Simulation summary

formula & space group & measured & method & result \\
\hline
LaSnO & P4/nmm & - & r²SCAN & net magnetic moment 0.0 μB/atom \\
ScSbS3 & P21/m & - & r2SCAN+rVV10 & static dielectric constant 19 \\
face-centered cubic Sm & - & Sm (R-3m): Grüneisen parameter 0.6; Sm (Sm-type, R-3m): linear thermal expansion coefficient 12.7 10⁻⁶/K (polycrystal, 298 K) & r2SCAN, quasi-harmonic to first order & mean linear thermal expansion at 300 K by r2SCAN 7.83 10⁻⁶/K; mean linear thermal expansion from 300 to 1000 K by r2SCAN 8.4 10⁻⁶/K; mean Grüneisen parameter at 300 K by r2SCAN 0.66; thermal pressure coefficient at 300 K by r2SCAN 0.83 MPa/K \\
Fe3Zn10 & Fmm2 & - & r²SCAN & volume 14 Å³/atom \\